The reaction [C8H17S]* + MoCl5 → Cl* + [C8H17S]MoCl4* at a full inhibitor layer of 1-octanethiol (bound by OctSH → C8H17S* + ½ H2; 5.9 per nm²) on bare molybdenum(110) (surface cell area 1.54 nm², p = 10 Pa) was studied in transition-state theory on rev-vdW-DF2//r²SCAN+rVV10 (remark: not checked against measurements; from a constrained structure, not a true saddle; the top may be a constrained point on the way into the layer; with estimated vibrations), where its log10 of the reactive sticking probability at 400 °C equals -22.1.

cubic Li$_{2}$AuIn (F$\bar{4}$3m) was studied in PBEsol (remark: not checked against measurements), where its square of the Drude plasma energy, (ħω_p)² equals 55.9 eV².

non-polar orthorhombic (Pbcn) HfO2 with Al on 12.5% of the cation sites and compensating vacancies on 3.12% of the O sites, with the dopants clustered on neighbouring sites (relaxed lattice, Hf$_{28}$Al$_{4}$O$_{62}$ simulation cell) was studied in r²SCAN+rVV10 (remark: not checked against measurements), where its E − E_Pca2_1 equals 36.7 meV per formula unit.

H2 adsorbed on a full inhibitor layer of trimethoxy(phenyl)silane (bound by SiPh(OMe)3 + H* → SiC8H11O2* + CH4O; 2.1 per nm²) on amorphous SiO$_{2}$ with 4.1 OH per 100 Å² of surface (surface cell area 1.45 nm², p = 10 Pa) was studied in transition-state theory on HSE06-D3(BJ)//r²SCAN+rVV10 (remark: r2SCAN+rVV10 missed its lab check on layers' densities and losses; one patch of a glass that a learned potential made; the slab has a lower form), where its log10(equilibrium coverage) of the molecularly adsorbed species at 250 °C, as a fraction of sites and with reactions neglected equals -7.0.